crystal; space group; system; theory; remark; result
Ba2IrPtIn4; Amm2; -; vdW-DF-C09; doubtful: it includes the strain energy of another functional's geometry; E_f -0.53 eV/atom
Ba2PbTe3; P-3m1; +1% biaxial strain in the (0001) plane; TPSS; -; electron effective mass m* 0.27 m_e
NbPt; R-3m; -; r²SCAN-L; -; E_f -0.33 eV/atom
Co2NpSi2; I4/mmm, #139; -; HSE12; not the ground state; magnetic moment per atom 0.68 μB per atom